Simulation summary

At the r2SCAN+rVV10 level, a shorted MFM capacitor with a Pca21 ZrO$_2$(001) ferroelectric layer and SrVO$_3$(001) electrodes (VO$_2$ termination) (8 cation planes thick, cubic perovskite SrVO3 strained to fit the film, abrupt single-domain model, polarization counted from cubic fluorite) (remark: not checked against measurements; the electrode is strained by up to 6.3%; an electrode reconstructed) shows an out-of-plane zero-field polarization of the structure at the film center, relative to cubic fluorite of 68.4 μC/cm2 and an out-of-plane strain at the film centre with respect to bulk constrained to the same in-plane lattice of -0.6 %.
According to r2SCAN+rVV10, a shorted capacitor of wurtzite Al0.67Sc0.33N (0001) between Al(111) electrodes (8 cation planes thick, ordered alloy with zigzag chains of the rarer cation, fcc Al strained to fit the film, abrupt single-domain model, with 1/3 N added for each outermost cation at its top interface, polarized away from the top interface) (remark: not checked against measurements; an electrode reconstructed) has a polarization along the film normal for the mid-film geometry at zero electric field, with respect to the layered hexagonal structure of 108.0 μC/cm2, an electric displacement field at the center of the film of 108.9 μC/cm2 and an out-of-plane strain at the film centre with respect to bulk constrained to the same in-plane lattice of 0.1 %.